We ran RPBE ΔSCF on r2SCAN+rVV10 geometries on a surface Mo atom (bonded to 10 Mo, and to Cl and Al of the adsorbate; 0.1 Å above the adsorbate-free surface's top heavy atom) beside intact adsorbed AlMeCl2 on bare Mo(110) (coverage 0.89 per nm²) (remark: its lab check passed, but had no case like this; at best metastable, as a reacted form is lower) and found that its Mo 3d5/2 core-level binding energy relative to E_F (calibrated against one experimental peak) is 227.87 eV and its Mo 3d5/2 CLS relative to the substrate component is -0.03 eV. We ran rev-vdW-DF2 on the reaction RhCl(CO)2* → RhCl(CO)* + CO* on the Al/Rh termination of RhAl(110) precovered by CH3 at 5.9 per nm² (1.01 nm² cell) (remark: this method missed its lab check on clean surfaces' barriers; any barrier to entering the layer is left out) and found that its transition-state energy relative to the gas-phase reactant is -2.32 eV. We ran r2SCAN+rVV10 on a shorted capacitor of polar (Pca21) HfO2 (001) between Ti-ended TiN(111) electrodes (8 cation planes thick, rock-salt TiN strained to fit the film, abrupt single-domain model, polarization counted from cubic fluorite, with 1 O added for each outermost cation at its top interface, polarized away from the top interface, at the interface that the polarization points away from) (remark: not checked against measurements) and found that its distance between the film's outermost cation plane and the first electrode plane is 2.84 Å, its buckling of the first electrode layer is 0.39 Å, its areal Bader charge density of the nearer half of the electrode is 12.12 e/nm², its average Bader charge of the film's outermost O atoms is -1.31 e and its maximum vertical offset Δz of the film's O from its outermost cations (positive toward the electrode) is 1.81 Å. We ran r2SCAN+rVV10 on the band of the rock of CH3 bonded to Sn (the higher in wavenumber of 2 such; 2 modes per cell) at the reacting site after the step O-SnMe3* + H2O → O-SnMe2(OH)* + CH4 (earlier: SnMe4 binds at O-H and loses Me as CH4) on amorphous InGaZnO4 with 6.9 OH per nm² (1.2 nm² cell) (remark: not checked against measurements; one small patch, and a learned potential made the glass; the product may have lower forms) and found that its IR intensity per cell with the field normal to the surface is 20 km/mol. We ran r²SCAN on polar orthorhombic (Pca21) Hf0.5Zr0.5O2 with Tb on 12.5% of the cation sites and compensating vacancies on 3.12% of the O sites (stress-free, one quasi-random Hf14Zr14Tb4O62 cell, lowest unconstrained path found for polarization reversal in 32 formula units) (remark: not checked against measurements) and found that its polarization switching barrier is 66.5 meV per formula unit. We ran PBEsol on polar o-HfO2 co-doped on the cation sublattice with Sc (9.38%) and V (9.38%) (stress-free, one quasi-random Hf26Sc3V3O64 cell, uniform polarization reversal with oxygen crossing the cation planes, through Pbcm) (remark: not checked against measurements) and found that its polarization switching barrier is 126.1 meV per formula unit, its energy difference between the reversed and initial states at fixed dopant positions is 1.6 meV per formula unit and its spontaneous polarization P_s (half the switched charge along c) is 76.6 μC/cm2. When a polar o-phase (Pca21) Hf0.5Zr0.5O2 (111) layer between two grounded Rh (111) contacts (6 cation planes thick, ordered alloy, fcc Rh strained to fit the film, abrupt single-domain model, polarization counted from cubic fluorite, with 1 O removed for each outermost cation at its top interface, polarized toward the top interface) is calculated with PBEsol on r2SCAN+rVV10 geometries (remark: not checked against measurements), the change in conduction band offset at the top electrode relative to the stoichiometric interface is -0.71 eV. When a substitutional Pd impurity at the Si site (Pd_{Si}) in 4H-SiC (4H polytype, charge -1, spin 3/2, on the hexagonal site of Si, about C3v symmetry, nucleus: C with 3 Si at 1.83 to 1.84 Å and 1 Pd at 2.09 Å, 2.09 Å from the atom with the most spin) is calculated with r2SCAN on HSE06 geometries, the local spin population from Voronoi analysis is 0.294 electrons.